Crystal	Symmetry	Method	Result	expt.
zinc-blende cadmium selenide	-	r2SCAN+rVV10	n-type DOS effective mass 0.096 m0; Nc at room temperature 7.5e+17 per cm³; mh* 0.75 m0; m*_DOS,h 2.1 m0; effective density of states in the valence band at room temperature 7.5e+19 per cm³; energy separation between the two highest valence bands 0.00 eV	CdSe (P63mc): hole mass = 0.6 m_e (density-of-states)
NaSr2BiO	P4/mmm, tetragonal	r2SCAN+rVV10	n-type DOS effective mass 0.20 m0; Nc at room temperature 2.2e+18 per cm³; ΔE to next CB 1.00 eV; mh* 0.16 m0; m*_DOS,h 0.28 m0; effective density of states in the valence band at room temperature 3.8e+18 per cm³	-